Computed values

Crystal & Space group & Method & V/N [A^3/atom] \\
\hline
rhombohedral GeSSc$_{2}$Te$_{3}$ & R3m & r2SCAN+rVV10 & 26.1 \\
MgHgGe2P4 & I-4 & HSE06 & 22.2 \\